Computed values

Calculations on ordered LaPd₂As₁.₅P₀.₅ in P-4m2 with r2SCAN+SOC yield an electronic DOS in a window of about ±0.4 eV centered on the Fermi energy of 0.358 states/eV per atom.
Calculations on Sc₄ZrCu in P4/mmm with WC yield an electronic DOS in a window of about ±0.4 eV centered on the Fermi energy of 1.384 states/eV per atom.
Calculations on a neutral iodine antisite on the tellurium site (ITe) in CoTeI in Pmmn (24-atom cell) with rVV10 yield an electronic DOS in a window of about ±0.4 eV centered on the Fermi energy of 0.606 states/eV per atom, a spin polarization near the Fermi level of -4.45 %, a total spin moment per cell of 1.455 μ_B and a maximum spin magnetic moment on a single atom of 0.328 μ_B.
Calculations on a neutral hydrogen interstitial (Hᵢ) in NbPdGe in P-62m (27-atom cell) with r2SCAN+SOC yield an electronic DOS in a window of about ±0.4 eV centered on the Fermi energy of 0.634 states/eV per atom.
Calculations on Zn₃Ga₃Al in R-3 with r2SCAN yield an electronic DOS in a window of about ±0.4 eV centered on the Fermi energy of 0.268 states/eV per atom.
With HSE06, we obtain for indium substituting for aluminum (InAl) in CoPtNi₂Al₄ in I4/mmm (1 in 16) an electronic DOS in a window of about ±0.4 eV centered on the Fermi energy of 0.191 states/eV per atom, a spin polarization near the Fermi level of 16.19 %, a total spin moment per cell of 8.438 μ_B and a maximum spin magnetic moment on a single atom of 1.652 μ_B.
Calculations on manganese substituting for nickel (MnNi) (site 3 of 4) in Ni₄In₃Bi₃ in Pm (25% Mn) with HSE12s yield an electronic DOS in a window of about ±0.4 eV centered on the Fermi energy of 0.366 states/eV per atom, a spin polarization near the Fermi level of -2.30 %, a total spin moment per cell of 6.188 μ_B and a maximum spin magnetic moment on a single atom of 4.543 μ_B.
With PBEsol, we obtain for thallium substituting for aluminum (TlAl) in Ti₄Al in C2/c (1 in 6) (remark: doubtful: the average over energy may be far from the value at the Fermi level itself, and can even change the other way) an electronic DOS in a window of about ±0.4 eV centered on the Fermi energy of 1.285 states/eV per atom.